Formula  System  Functional  Remark  Gallium-71 quadrupolar coupling C_Q [MHz]
amorphous InGaZnO4  Ga atom (bonded to 4 O; 3.31 Å from the defect) at an O vacancy (charge +2; the missing O was bonded to 1 In, 1 Ga and 1 Zn; nearest metals Zn at 2.0 Å, Ga at 2.3 Å, In at 2.5 Å, Ga at 3.1 Å and Ga at 3.3 Å)  HSE06 on r²SCAN geometries  such values missed their lab check; a learned potential made the glass  -14.2